Simulation summary

BEEF-vdW on rescaled rev-vdW-DF2 geometries gives N absorbed interstitially just under the Al-terminated NiAl(100) surface (3 N adatoms per cell (4.5 nm⁻²), the most weakly bound one moved to its preferred site between 2.15 and 4.3 Å deep while the rest remain adsorbed) (remark: the same calculation in rev-vdW-DF2 missed its lab check on pure metals) a relative energy vs. surface N of 2.55 eV.
BEEF-vdW on rescaled rev-vdW-DF2 geometries gives subsurface interstitial N in the ferromagnetic Co(0001) slab (2 N adatoms per cell (4.2 nm⁻²), the most weakly bound one moved to its preferred site between 2.15 and 4.3 Å deep while the rest remain adsorbed) (remark: the same calculation in rev-vdW-DF2 missed its lab check on pure metals) a relative energy vs. surface N of 0.99 eV.
RPBE on rescaled rev-vdW-DF2 geometries gives subsurface interstitial N under the Si-terminated IrSi(011) surface (axes b < a < c, the most weakly bound atom of an adsorbed layer of 5.1 N atoms/nm² (4 per cell), with the others left on the surface, most stable site up to 2.15 Å deep) (remark: the same calculation in rev-vdW-DF2 missed its lab check on pure metals; the layer reconstructs the surface, and other reconstructions may be lower; a whole plane shifted sideways, so it may depend on the slab's size; metastable, as a structure with another adatom moved lies lower; reference state: metastable, as a structure with two adatoms bonded lies lower) a relative energy vs. surface N of 1.13 eV.
rev-vdW-DF2 predicts that subsurface interstitial N under the ferromagnetic Ni(111) surface (the most weakly bound atom of an adsorbed layer of 4.2 N atoms/nm² (2 per cell), with the others left on the surface, most stable site up to 2.15 Å deep) (remark: this method missed its lab check on pure metals) has a relative energy vs. surface N of 0.50 eV.
rev-vdW-DF2 predicts that subsurface interstitial N under the Mo(100) surface (the most weakly bound atom of an adsorbed layer of 10.1 N atoms/nm² (8 per cell), with the others left on the surface, most stable site up to 2.15 Å deep) (remark: this method missed its lab check on pure metals) has a relative energy vs. surface N of 1.67 eV.